Simulation summary

harmonic transition-state theory on optB88-vdW//rev-vdW-DF2 predicts that the reaction Al(EtCp)Cl* → AlCl* + (EtCp)* on Al-terminated RuAl(100) (remark: the same calculation in rev-vdW-DF2 missed its lab check on barriers; no saddle, and the path may rise further) has a log₁₀ of the forward rate constant kf (s⁻¹) at 200 °C of 9.7, a log₁₀ of the forward rate constant kf (s⁻¹) at 300 °C of 10.2, a log₁₀ of the forward rate constant kf (s⁻¹) at 400 °C of 10.4 and a lg(k_rev/s⁻¹) at 300 °C, site-normalised, unit coverages of 10.3.
harmonic transition-state theory on optB88-vdW//rev-vdW-DF2 predicts that the reaction Ti(NH2)Cl* → Ti(HCl)(NH)* on N/Ti-terminated TiN(100) (remark: the same calculation in rev-vdW-DF2 missed its lab check on barriers) has a log₁₀ of the forward rate constant kf (s⁻¹) at 200 °C of -17.8, a log₁₀ of the forward rate constant kf (s⁻¹) at 300 °C of -12.1, a log₁₀ of the forward rate constant kf (s⁻¹) at 400 °C of -8.1 and a log10 of the reverse rate coefficient in s⁻¹ at 300 °C of 11.7.
harmonic transition-state theory on optB88-vdW//rev-vdW-DF2 gives the dissociation of adsorbed (CH3)3CNH2 into adsorbed (CH3)3CNH and H on Mo(321) (remark: the same calculation in rev-vdW-DF2 missed its lab check on barriers) a log₁₀ of the forward rate constant kf (s⁻¹) at 200 °C of 7.4, a log₁₀ of the forward rate constant kf (s⁻¹) at 300 °C of 8.4, a log₁₀ of the forward rate constant kf (s⁻¹) at 400 °C of 9.2, a lg(k_rev/s⁻¹) at 300 °C, site-normalised, unit coverages of -3.9 and a log10 of the probability of reaction per surface impingement from the gas at 300 °C of 0.0.
harmonic transition-state theory on optB88-vdW//rev-vdW-DF2 predicts that the reaction SiH2OC(CH3)(CHC(CH3)(O))* → SiHOC(CH3)(CHC(CH3)(O))* + H* on Ir(211) (remark: the same calculation in rev-vdW-DF2 missed its lab check on barriers; a pose with a barely broken bond is lower; the saddle is mainly another motion than the bond's breaking) has a log₁₀ of the forward rate constant kf (s⁻¹) at 200 °C of 9.9, a log₁₀ of the forward rate constant kf (s⁻¹) at 300 °C of 10.4 and a log₁₀ of the forward rate constant kf (s⁻¹) at 400 °C of 10.7.